the NH$_3$ + Cl → NH$_2$ + HCl reaction with all species adsorbed on Mo(321) was studied in harmonic transition-state theory on optB88-vdW//rev-vdW-DF2 (remark: the same calculation in rev-vdW-DF2 missed its lab check on barriers; the barrier may be too low, as DFT didn't follow the whole path), where its log10 of the forward rate constant in site⁻¹ s⁻¹ at 200 °C and unit coverages equals -10.0, its log10 of the forward rate constant in site⁻¹ s⁻¹ at 300 °C and unit coverages equals -6.0, its log10 of the forward rate constant in site⁻¹ s⁻¹ at 400 °C and unit coverages equals -3.2 and its 300 °C reverse rate constant per site at unit coverages, log10(k/s⁻¹) equals 6.2.

Within harmonic transition-state theory on RPBE//rev-vdW-DF2, Rh(CH$_2$CHCH)(CO)$_2$(ads) → Rh(CO)$_2$(ads) + CH$_2$CHCH(ads) on Rh(111) (remark: DFT didn't follow the whole path) is found to have a base-10 logarithm of the forward reaction rate constant in s⁻¹ at 200 °C of 7.3, a base-10 logarithm of the forward reaction rate constant in s⁻¹ at 300 °C of 8.4, a base-10 logarithm of the forward reaction rate constant in s⁻¹ at 400 °C of 9.2 and a 300 °C reverse rate constant per site at unit coverages, log10(k/s⁻¹) of 9.7.